N at the Σ3 (111)[1-10] symmetric tilt grain boundary in bcc Mo, interstitial, 2.91 solute atoms per nm² | DFT (r2SCAN) | shortest nitrogen-molybdenum distance 2.10 Å | N solute Bader net charge -1.50 e | change in grain boundary normal expansion with respect to the clean boundary 0.11 Å